crystal; space group; case; functional; remark; result; lab value
ordered Cd0.25Mg0.75F2; C2/m; O incorporated on the F sublattice (site 3 of 3), 12.5% O; DFT (r2SCAN); -; net μ_spin per cell 1 μB; -
Al6PAs5; Cm; neutral As vacancy (site 1 of 5), 24-atom cell; DFT (LDA); -; "mean radial shift ⟨Δr⟩ of the defect's first neighbours (negative if inward) -0.164 Å; maximum displacement of a host atom from its unrelaxed position 0.449 Å"; -
Ge2 N2 O1; Cmc21; -; HSE06@PBE; -; calculated smallest direct gap 4.263 eV; -
Cu2 Te2 Tl1; I4/mmm; -; DFT (r2SCAN); -; formation energy per atom -0.2 eV/atom; formation enthalpy = -92 kJ/mol (298 K, EMF)
Al1 Co2 Cu2; Imm2; -; rVV10; doubtful: it includes the strain energy of another functional's geometry; formation energy per atom -0.1 eV/atom; -
ordered Ta0.5Nb0.5C; P-6m2; (11-20)-oriented surface, 7.3 Å film; DFT (r2SCAN); -; surface energy γ 2.5 J/m2; -
O4 Pb3 Sn1; I4mm; two-dimensional crystal, 3 layers; PBE0@PBE; -; calculated smallest direct gap 2.383 eV; -
In1 La2 O6 Sc1; R3; -; SevenNet-0 (machine-learned potential); -; "polycrystalline shear modulus in the Voigt-Reuss-Hill approximation 52.58 GPa; aggregate Young's modulus Y (VRH) 136.6 GPa; C11 231.8 GPa; C12 121.1 GPa; C13 69.91 GPa; C33 120.6 GPa"; -
Mg2 O1 S1; P4/mmm; (110)-oriented surface, 14.6 Å film; PBE0@PBE; -; E_vac − E_VBM 7.2 eV; -
Cu3 Sn1; Pmmn; (100)-oriented surface, 6.5 Å film; DFT (LDA); -; WF 4.8 eV; -
Al1 Ga1 In1 Sb3; Cm; (010)-oriented surface, 6.6 Å film; DFT (PBEsol); -; surface energy γ 0.5 J/m2; -
ordered Sn0.5Si0.5HfO4; Pm; -; r2SCAN+rVV10; doubtful: it includes the strain energy of another functional's geometry; formation energy per atom -3.1 eV/atom; -